Calculated properties

vanadium disulfide in P63/mmc, hexagonal, neutral S vacancy, 24-atom cell, S-rich | PBE+D3(BJ) | formation energy: 2.02 eV
Si2CGe in R3m, rhombohedral | PBEsol | lattice constant a: 3.347 Å | lattice constant c: 18.24 Å | density: 3.964 g/cm³ | mean distance to the nearest neighbour: 2.031 Å | shortest distance between two atoms: 1.909 Å
ZrNi4As2 in P42/mnm | r2SCAN | density of states within about 0.4 eV of the Fermi level: 0.690 states/eV per atom
RuIrSi4 in P4/mmm, Au substituting for Ru, 1 in 4 | PBE | lattice constant a: 4.051 Å | lattice constant c: 5.757 Å | mean distance from the doped site to its 8 nearest neighbours: 2.596 Å | change in volume per atom: 2.164 %